Simulation summary

crystal, space group, system, method, remark, net spin magnetization integrated over the cell [Bohr magnetons], highest spin moment of any atom [Bohr magnetons]
ScBiSb₂Te₆, -, "neutral antisite Bi on the Te sublattice (BiTe) (site 5 of 6) in a sheet, 20-atom cell", DFT (PBEsol), doubtful, 0.480, 0.042
W3MoO12, P4, "neutral H interstitial, 32-atom cell", DFT (PBE), -, 1, 0.713